Computed values

crystal & symmetry & system & functional & direction-averaged hole mass m$_h$ (harmonic mean) [m0] \\
\hline
ZnWN$_2$ & No. 194 & - & mBEEF & 0.617 \\
Sc$_2$AlN$_3$ & No. 11 & - & DFT (r2SCAN) & 0.438 \\
HfTiZrS3Se3 & R3 & - & TASK & 0.307 \\
Cu$_2$HfSe$_3$ & No. 11 & two-dimensional (2D) nanosheet, 2-layer & vdW-DF-C09 & 0.468 \\